Crystal	Symmetry	Case	Functional	Remark	Result
wurtzite GaN	P63mc	interstitial Ni, charge +2, spin 1, about C3v symmetry, nucleus: Ga with 4 N at 1.93 to 2.01 Å, 3.93 Å from the atom with the most spin, mean of 3 alike	PBEsol on HSE06 geometries	the isotropic part lacks core polarization	isotropic ⁶⁹Ga hyperfine coupling a 9.67 MHz; axial ⁶⁹Ga hyperfine coupling b (A∥ = a + 2b) 2.11 MHz
gaseous As(NMe2)3	-	name: tris(dimethylamino)arsine	ωB97M-V//ωB97X-D3(BJ)	-	N 2p share of the orbital emptied by vertical ionization 78 %; H 1s share of the orbital emptied by vertical ionization 18 %; root-mean-square radius of the orbital emptied by vertical ionization 2.2 Å
a-Al2O3 slab with 7.2 surface OH per nm²	-	reaction O-H* + Ta(NMe2)5 → O-Ta(NMe2)4* + HNMe2 (Ta(NMe2)5 = pentakis(dimethylamido)tantalum), 1.11 nm² cell, gas at 10 Pa	transition-state theory on r2SCAN+rVV10	this method missed its lab check on sticking probabilities; one patch of a glass that a learned potential made; other bonds change too; the slab has a lower form	log10 of the reverse rate constant in s⁻¹ (250 °C) 4.5; log10 of the reaction probability per collision (250 °C) 0.0
aluminum nitride	-	substitutional vanadium impurity at the aluminum site, charge +2, no free-carrier scattering, 1e20 defects/cm³	r2SCAN + T-matrix and Boltzmann transport	this method missed its lab check on dopants that give free carriers; the defect's scattering is probably a little low	mean phonon-defect scattering rate (2 THz) 0.26 ns⁻¹; mean phonon-defect scattering rate (3 THz) 1.4 ns⁻¹; mean phonon-defect scattering rate (4 THz) 4.8 ns⁻¹; mean phonon-defect scattering rate (6 THz) 39 ns⁻¹; mean phonon-defect scattering rate (8 THz) 72 ns⁻¹; mean phonon-defect scattering rate (12 THz) 110 ns⁻¹
two-atom system of uncharged Ni and As in free space	-	lowest electronic state found, relative to the separate atoms	scalar-relativistic LDA	not checked against measurements	interaction energy (2 Å apart) -3.858 eV
clean TiN(100)	-	reaction [C4H9S]* + Ru(EtCp)2 → EtCp* + [C4H9S]Ru(EtCp) (Ru(EtCp)2 = bis(ethylcyclopentadienyl)ruthenium) at a full inhibitor layer of butanethiol (bound by BuSH → C4H9S* + ½ H2; 5.6 per nm²), 1.78 nm² cell, gas at 10 Pa	transition-state theory on r2SCAN+rVV10	not checked against measurements; from a constrained structure, not a true saddle; its electronic state is in doubt; the reference layer relaxed to a lower form; with estimated vibrations	log10 of the prefactor of the reaction from the adsorbed state in s⁻¹ (250 °C) 13.5; log10 of the rate constant of the reaction from the adsorbed state in s⁻¹ (250 °C) -59.5
the reaction MoCp2* + O* → Mo(Cp)* + cyclo[CH(O)CHCHCHCH]* on Mo(110)	-	-	optB88-vdW//rev-vdW-DF2	this method puts whole depositions too far uphill	reaction energy (each species adsorbed separately) 1.59 eV
Si27C18O45H54 model of organosilicate glass (SiCOH) with a methyl-to-silicon ratio of 2:3	-	reaction Si-CH3 + HCl → Si-Cl + CH4 of one molecule with one Si-CH3 bond, at one 1.84 Å bond picked as typical, with the attacked Si bonded to 3 O and 1 C, and the leaving C to 3 H and 1 Si at angles of 111°, 111° and 111° to the bond	rev-vdW-DF2 on r2SCAN+rVV10 geometries	not checked against measurements; the glass is a bond-switching model	energy of the molecule beside the bond before it reacts (relative to the free gas and the empty glass) -0.17 eV